DFT results

β-Ga2O3 (C2/m), complex formed by the H interstitial and the O self-interstitial (H_i–O_i), charge state +1, 3-fold coordinated O site, C1 symmetry
functional: HSE06 at r2SCAN's lattice
shortest H–O bond length at the defect (80-site supercell, single k-point): 1.006 Å
hydrogen–oxygen contact distance to the closest acceptor in front of the defect's H (supercell of 80 sites, single-k-point sampling): 1.497 Å
bond length r(O–O) in the defect center (80-site supercell, one k point): 1.405 Å

monoclinic HfZrO4 (Pc), complex formed by a vacancy on the Zr sublattice and the H interstitial (V_Zr–H_i), orthorhombic (polar), alternately stacked (001) planes of Hf and Zr, defect charge -1, C1 point symmetry
functional: r2SCAN meta-GGA
H-O bond distance at the defect site: 0.977 Å
H···A distance (A = nearest acceptor faced by the defect H, here O): 2.079 Å
length of the defect's O-O bond: 1.484 Å
total spin magnetic moment: 0 μB

low quartz (SiO2), complex formed by Si-site Hf and the H interstitial (Hf_Si–H_i), defect charge +1, C1 point symmetry
functional: RPBE at r2SCAN's lattice
remark: further local modes may be missing
H-O bond distance at the defect site: 0.998 Å
H···A distance (A = nearest acceptor faced by the defect H, here O): 1.931 Å

monoclinic HfO2, complex formed by Hf-site Mg and the H interstitial (Mg_Hf–H_i), defect charge -1, C1 point symmetry
functional: RPBE at r2SCAN's lattice
H-O bond distance at the defect site: 1.008 Å
H···A distance (A = nearest acceptor faced by the defect H, here O): 1.646 Å

monoclinic ZrO2 (P21/c), interstitial F next to interstitial H, charge +1, C1 symmetry
functional: RPBE at r2SCAN's lattice
H-O bond distance at the defect site: 0.976 Å
H···A distance (A = nearest acceptor faced by the defect H, here O): 1.893 Å
shortest F–O bond length at the defect: 2.202 Å

InGaZnO4 (P2/m), vacancy of In next to interstitial H, Ga and Zn ordered in rows, charge -2, Cs symmetry
functional: PBEsol at r2SCAN's lattice
H-O bond distance at the defect site: 0.989 Å

α-Al2O3 (R-3c), Zn on Al's site next to interstitial H, charge 0, C1 symmetry
functional: RPBE at r2SCAN's lattice
H-O bond distance at the defect site: 1.000 Å
H···A distance (A = nearest acceptor faced by the defect H, here O): 1.724 Å

B4 ZnO, complex formed by O-site S and the H interstitial (S_O–H_i), Cs-symmetric defect, net charge +1
functional: HSE06 at r2SCAN's lattice
remark: further local modes may be missing
H-O bond distance at the defect site: 0.970 Å

anatase TiO2, complex formed by a vacancy on the Ti sublattice and the H interstitial (V_Ti–H_i), defect charge -3, C1 point symmetry
functional: RPBE at r2SCAN's lattice
H-O bond distance at the defect site: 0.999 Å
H···A distance (A = nearest acceptor faced by the defect H, here O): 1.652 Å